Calculated properties

* ZrMnIn3 (P2/m): r²SCAN (remark: not the ground state) density of states N(E) averaged over approximately EF ± 0.4 eV 0.480 states/eV per atom, DOS spin polarization near EF -14.25 %, largest atomic spin magnetic moment 4.206 μ_B, Mn2In3–Zr2In3 mixing energy (P4/m endmembers as reference) -3.640 meV per atom
* ZrMn2Pd9 (No. 123), substitutional Cd on the Pd site (site 4 of 4), 1 in 18: BEEF-vdW density of states N(E) averaged over approximately EF ± 0.4 eV 0.547 states/eV per atom, DOS spin polarization near EF 13.29 %, total spin moment per cell 16.93 μ_B, largest atomic spin magnetic moment 3.920 μ_B